Computed values

We ran r²SCAN+rVV10 on monolayer InSe on AuIn2(111) and found that its unrelaxed work of separation is 0.357 J/m², its spacing is 2.86 Å, its work function of the contact is 4.21 eV and its change of vacuum level on adding the sheet is 0.0963 eV.

We ran r²SCAN+rVV10 on Ti2AlN (0001) (P6_3/mmc)/BaO (100) (Fm-3m) and found that its shortest distance across is 2.01 Å and its interface dipole is 2.95 eV.

When MgAg (100) (Pm-3m)/Ta3I7 (001) (Cmce) is calculated with r²SCAN+rVV10 (remark: this method failed a lab check: work of separation), the work of separation is 0.494 J/m².

We ran r²SCAN+rVV10 with HSE06 band edges on a vertical GaS/Sb2Te2Se heterostructure of monolayers (remark: this method failed a lab check: barrier for holes) and found that its hole barrier from the lower sheet into the upper is 1.61 eV.

We ran r²SCAN+rVV10 on CaSb2O6 (10-11) (P-31m)/BeO (10-10) (P6_3mc) and found that its work of separation is 0.890 J/m², its shortest distance across is 1.62 Å and its interface dipole is 0.361 eV.

When the Ta2N (10-10) (P-31m)/LiB3O5 (100) (Pna2_1) interface is calculated with r²SCAN+rVV10 with HSE06 band edges (remark: this method failed a lab check: a barrier's change between two metals on one substrate), the electron barrier is 2.87 eV and the hole barrier is 5.55 eV.

When Im-3m Ta(110) on I4/mmm Ba3In2O6(001) is calculated with r²SCAN+rVV10 with HSE06 band edges (remark: this method failed a lab check: a barrier's change between two metals on one substrate), the electron barrier is -0.463 eV and the hole barrier is 2.58 eV.

We ran r²SCAN+rVV10 on NbIr3 (110) (Pm-3m)/Sb2S3 (100) (Pnma) (remark: this method failed a lab check: work of separation) and found that its work of separation is 2.45 J/m².

When Si3Ge (112) (P-4m2) [diamond structure (110)]/GaP (110) (F-43m) is calculated with r²SCAN+rVV10, the work of separation is 2.70 J/m², the shortest distance across is 2.28 Å and the interface dipole is 0.162 eV.

We ran r²SCAN+rVV10 on NiB (010) (Cmcm)/SrBiO3 (010) (P2_1/c) (remark: this method failed a lab check: work of separation) and found that its work of separation is 1.79 J/m².

We ran r²SCAN+rVV10 on Al (111) (Fm-3m)/ZnS (0001)A (P6_3mc) (remark: this method failed a lab check: work of separation) and found that its work of separation is 1.04 J/m².

We ran r²SCAN+rVV10 on Sc2C (0001) (P-3m1)/Tm2O2S (0001) (P-3m1) and found that its shortest distance across is 2.09 Å and its interface dipole is 2.35 eV.

We ran r²SCAN+rVV10 with HSE06 band edges on the ZrSe2 (0001) (P-3m1)/BaTiSi3O9 (0001) (P-6c2) interface and found that its valence offset (film less substrate) is 2.81 eV and its conduction offset (film less substrate) is -1.41 eV.

We ran a dielectric-dependent hybrid with spin–orbit coupling on a CaSnO3/Ca0.5Pb0.5SnO3 heterostructure on BaTiO3(001) (remark: this method failed a lab check: barrier for electrons) and found that its electron barrier from the first layer into the second is 0.0755 eV.

When FeRh (111) (Pm-3m)/Ge2Sb2Te5 (0001) (P-3m1) is calculated with r²SCAN+rVV10 (remark: this method failed a lab check: work of separation), the work of separation is 1.89 J/m².

We ran r²SCAN+rVV10 with HSE06 band edges on P4/nmm LaCuOSe(102) on P4/nmm PrOCl(001) (remark: 4f levels left out) and found that its valence offset (film less substrate) is 2.83 eV and its conduction offset (film less substrate) is -0.440 eV.

We ran r²SCAN+rVV10 on HfTe3 (001) (P2_1/m)/HfN (100) (Fm-3m) and found that its work of separation is 1.45 J/m², its shortest distance across is 3.04 Å and its contact potential is 2.96 eV.

When SnS (100) (Pnma)/AlTaO4 (010) (Pbcn) is calculated with r²SCAN+rVV10, the work of separation is 0.486 J/m², the shortest distance across is 2.47 Å and the interface dipole is -0.0687 eV.

When Ge (110) covered by V3Ge is calculated with r²SCAN with HSE06 band edges, the electron barrier is 0.560 eV and the hole barrier is 0.0930 eV.

We ran r²SCAN on Ti3ZnN (Cmcm) and found that its density is 5.48 g/cm³, its energy above competing phases is -25 meV/atom, its cohesive energy is 5.07 eV/atom and its states at Fermi level is 0.66 per eV per atom.

We ran r²SCAN with HSE06 band edges on the a-SiO2–Mo3Au interface (remark: a learned potential made the glass; doubtful) and found that its hole barrier is 5.00 eV.

When amorphous Al0.9In0.1O1.5 on GaN is calculated with dielectric-dependent PBE0 (remark: a learned potential made the glass), the calculated insulator gap is 6.05 eV.

When Cu2HgGeS4 (110) (I-42m)/Sc2S3 (001) (Fddd) is calculated with r²SCAN+rVV10, the work of separation is 0.830 J/m², the shortest distance across is 2.19 Å and the interface dipole is 0.269 eV.

When a vertical WS2/CdPSe3 heterostructure of monolayers is calculated with HSE06 with r²SCAN's spin-orbit shift, the calculated lower sheet's gap is 2.37 eV and the calculated upper sheet's gap is 2.04 eV.

When Pt (100) (Fm-3m)/Bi2OS2 (001) (P4/nmm) is calculated with r²SCAN+rVV10 (remark: this method failed a lab check: work of separation), the work of separation is 2.19 J/m².

When the graphite/monolayer MoSi2N4 contact is calculated with r²SCAN+rVV10, the unrelaxed work of separation is 0.364 J/m², the spacing is 3.29 Å, the work function of the contact is 4.31 eV and the change of vacuum level on adding the sheet is 0.145 eV.

We ran r²SCAN+rVV10 with HSE06 band edges on Hf-terminated SrHfO3 (101) with an Ag (001) overlayer and found that its electron barrier is 2.29 eV.

We ran r²SCAN+rVV10 on Au(001) on Sr-ended SrHfO3(101) (orthorhombic perovskite structure) (remark: this method failed a lab check: a work of adhesion's change between two substrates) and found that its work of separation is 0.920 J/m², its work of adhesion (at most twice the metal's surface energy) is 0.924 J/m² and its contact angle is 110 degrees.

When a vertical PtSeTe/ZrNBr heterostructure of monolayers is calculated with r²SCAN+rVV10 with HSE06 band edges (remark: this method failed a lab check: barrier for holes), the hole barrier from the lower sheet into the upper is -2.21 eV.

We ran r²SCAN+rVV10 with HSE06 band edges on the Bi2O2Se (112) (I4/mmm)/BN (0001) (P6_3/mmc) interface and found that its valence offset (film less substrate) is 1.62 eV and its conduction offset (film less substrate) is -2.95 eV.

When ThO2 (111) with an Ir (111) overlayer is calculated with r²SCAN+rVV10 (remark: this method failed a lab check: a work of adhesion's change between two substrates), the work of separation is 1.24 J/m², the work of adhesion (at most twice the metal's surface energy) is 1.24 J/m² and the contact angle is 125 degrees.

We ran r²SCAN on NASICON-type AgHf2(PO4)3 and found that its formation energy is -2.78 eV per atom.